In$_3$Sn$_2$ intermetallic (space group C2/m) was studied in PET-OMAD-S (machine-learned potential) (remark: doubtful: it relaxed to a cell whose proportions differ from the given one's by over 8%), where its compression modulus equals 45 GPa. The (10$\bar{1}$0) surface plane of tantalum molybdenum nitride (TaMoN$_2$) (space group P$\bar{3}$m1) (7.4 Å thick layer) was studied in PBE, where its workfunction equals 4.42 eV. hafnium titanium sulfide (Hf$_2$TiS$_6$) (space group C2/m) was studied in r2SCAN+D3(BJ), where its average volume per atom equals 21.2 Å3/atom. A (110)-cut slab of PtAl intermetallic (roughly 13 Å in thickness, outermost Al sites occupied by Mn) was studied in PBE+rVV10L, where its density of states within about 0.2 eV of the Fermi energy equals 0.488 states/eV per atom, its DOS spin polarization near E$_F$ equals -5.40 % and its largest local magnetic moment (spin contribution) equals 3.936 Bohr magnetons. A neutral zinc-on-mercury antisite in mercury zinc telluride (Hg$_2$ZnTe$_3$) (space group C2) (24-atom cell, μ$_i$ = μ$_i$(pure element)) was studied in r2SCAN+rVV10+SOC (remark: doubtful: it includes the strain energy of another functional's geometry), where its defect formation enthalpy ΔH$_f$ equals -0.32 eV. Within PBE0@PBE, barium tin oxide (BaSnO$_3$) (space group Cmmm) (with -1.2% equibiaxial strain applied parallel to (110)) is found to have a theoretical largest energy gap near the Fermi level of 2.991 eV and a theoretical gap between the highest occupied and lowest unoccupied levels of 2.991 eV. When unstrained BaSnO3 (perovskite, Pm-3m) is measured, the band gap is 3.1 eV. Within rVV10, a neutral Ge interstitial in GeBiSb3Te7 (space group P3m1) (36-atom cell, from the pure elements) (remark: doubtful) is found to have a defect formation enthalpy ΔH$_f$ of 1.81 eV. Within PBEsol, substitutional zinc on the aluminum site (next to 2 N) in In$_2$Al$_2$N$_3$P (space group Pmm2) (1 in every 8 substituted) is found to have a density of states within about 0.4 eV of the Fermi energy of 0.092 states/eV per atom. The (110) surface plane of Co$_3$Fe$_2$Ni intermetallic (space group Pmm2) (8.1 Å thick layer) was studied in PBE, where its net magnetization equals 1.83 μ_B/atom. The (110) surface plane of CoNiCu intermetallic (space group I4mm) (5.3 Å thick layer) was studied in PBE, where its surface energy equals 2.06 J/m2. Within rev-vdW-DF2, MnBi2S2Te2 (space group R3m) is found to have a largest local magnetic moment (spin contribution) of 4.210 Bohr magnetons. The (11$\bar{2}$0) surface plane of calcium copper phosphide (CaCuP) (space group P6$_3$/mmc) (8.0 Å thick layer) was studied in r²SCAN, where its mean NN distance equals 2.443 Å, its vertical distance between the film's topmost and bottommost nuclei equals 5.981 Å and its closest atom–atom distance equals 2.210 Å.